Computed values

With GGA-PBEsol, we obtain for WMoO6 in P4cc (-2.25% biaxial strain in the (001) plane, other dimensions held) an E$_{strain}$ of 8.551 meV/atom and an avg. in-plane stress (+ = tension) of -4.649 GPa.
With PET-MAD-S 1.6 (machine-learned potential), we obtain for C$_{2}$K$_{2}$Pt in P$\bar{3}$m1 (+3.6% [11$\bar{2}$0]/[1$\bar{1}$00] shear strain) an E$_{strain}$ of 1.012 meV/atom and a shear stress component of 0.390 GPa.